ωB97M-V//ωB97X-D3(BJ) run on gas-phase dissociative ionization e⁻ + InH(NMe2) → InH + NMe2⁺ + 2 e⁻ (remark: not checked against measurements; a ground state's spin is unsure; the ion is taken intact, though it has a lower isomer) finished: 0 K thermochemical limit for the reaction = 9.87 eV
PBE0-D3(BJ)//ωB97X-D3(BJ) run on gas-phase ion-pair formation e⁻ + SiMe(OEt)2 → Si(OEt)2⁺ + CH3⁻ + e⁻ (remark: not checked against measurements) finished: 0 K thermochemical limit for the reaction = 10.07 eV
r2SCAN-D4//ωB97X-D3(BJ) run on the gas-phase dissociative electron attachment e⁻ + SiH2(OEt)2 → SiH2(OEt)⁻ + OEt (remark: not checked against measurements; a structure keeps a stray imaginary mode) finished: 0 K thermochemical limit for the reaction = 3.49 eV
r2SCAN-D4//ωB97X-D3(BJ) run on electron-induced dipolar dissociation of gaseous TiF4(PH3) into F⁻ and TiF3(PH3)⁺ (remark: not checked against measurements) finished: 0 K thermochemical limit for the reaction = 9.54 eV
r2SCAN-D4//ωB97X-D3(BJ) run on ionizing collision of an electron with a free CrOCl2 molecule producing CrOCl + Cl⁺ + 2e (remark: not checked against measurements) finished: 0 K thermochemical limit for the reaction = 16.88 eV
B2GP-PLYP-D3(BJ)//ωB97X-D3(BJ) run on the gas-phase dissociative ionization e⁻ + Ta(vinyl)Cl4 → TaCl4⁺ + C2H3 + 2 e⁻ (remark: not checked against measurements) finished: 0 K thermochemical limit for the reaction = 9.90 eV
r2SCAN-D4//ωB97X-D3(BJ) run on the gas-phase dissociative electron attachment e⁻ + ReO3Cl → ReO2Cl⁻ + O (remark: not checked against measurements) finished: 0 K thermochemical limit for the reaction = 4.02 eV
PBE0-D3(BJ)//ωB97X-D3(BJ) run on gas-phase dissociative electron attachment e⁻ + GeMeEt → GeEt⁻ + CH3 (remark: not checked against measurements) finished: 0 K thermochemical limit for the reaction = 1.76 eV
ωB97M-V//ωB97X-D3(BJ) run on ionizing collision of an electron with a free CFCl molecule producing CCl + F⁺ + 2e finished: 0 K thermochemical limit for the reaction = 22.45 eV
CCSD(T)//ωB97X-D3(BJ) run on gas-phase dissociative ionization e⁻ + C2HF3 → CHF=CF + F⁺ + 2 e⁻, parent molecule: trifluoroethylene finished: 0 K thermochemical limit for the reaction = 22.78 eV
ωB97M-V//ωB97X-D3(BJ) run on the gas-phase dissociative ionization e⁻ + IrOCl4 → IrCl4⁺ + O + 2 e⁻ (remark: not checked against measurements) finished: 0 K thermochemical limit for the reaction = 12.29 eV
PBE0-D3(BJ)//ωB97X-D3(BJ) run on gas-phase dissociative ionization e⁻ + CoCp(C2H4) → CoCp⁺ + C2H4 + 2 e⁻ (remark: not checked against measurements) finished: 0 K thermochemical limit for the reaction = 8.53 eV